DFT results

[transition-state theory on rev-vdW-DF2//r²SCAN+rVV10] bare (100) face of TiN, bis(ethylcyclopentadienyl)ruthenium adsorbed on a full inhibitor layer of pentanenitrile (bound by BuCN → C5H8N* + ½ H2; 2.8 per nm²), 1.78 nm² cell, gas at 10 Pa (remark: not checked against measurements; with estimated vibrations): log10(θ) at adsorption-desorption equilibrium for the intact molecule, 250 °C, reactions ignored = -7.8
[transition-state theory on rev-vdW-DF2//r²SCAN+rVV10] a-HfO2 with a surface OH coverage of 6.7 per nm², reaction Hf(NMe2)4 → HfC8H24N4(H)* (in which the surface's O-H bond parts, with what it took from the surface in brackets; Hf(NMe2)4 = tetrakis(dimethylamido)hafnium) at a full inhibitor layer of pinacolborane (bound by HBpin + H* → BC6H12O2* + H2; 3.3 per nm²), 1.19 nm² cell, gas at 10 Pa (remark: not checked against measurements; a higher saddle may lie on the way; one patch of a glass that a learned potential made; the product can fall back, so it assumes a further step that takes 1 s; with estimated vibrations): log10(r_net / s⁻¹) per site at 150 °C, competing reactions neglected = -42.2, log10(r_net / s⁻¹) per site at 250 °C, competing reactions neglected = -38.1, log10(r_net / s⁻¹) per site at 350 °C, competing reactions neglected = -35.3